{"compound": "an α-In2Se3-type monolayer of In2SSe2 (S-In-Se-In-Se from the bottom)", "system": "the polar form is the one with its fourfold metal below, uniform polarization reversal at fixed lattice, starting with the fourfold metal below and sixfold above, s is the path length over all atoms", "method": "r2SCAN+rVV10", "remark": "not checked against measurements", "middle anion height relative to the mean metal height, up positive, at s = 0.38 Å [Å]": 0.39, "middle anion height relative to the mean metal height, up positive, at s = 0.77 Å [Å]": 0.36, "middle anion height relative to the mean metal height, up positive, at s = 1.15 Å [Å]": 0.30, "middle anion height relative to the mean metal height, up positive, at s = 1.54 Å [Å]": 0.22, "middle anion height relative to the mean metal height, up positive, at s = 1.92 Å [Å]": 0.13, "middle anion height relative to the mean metal height, up positive, at s = 2.3 Å [Å]": 0.05}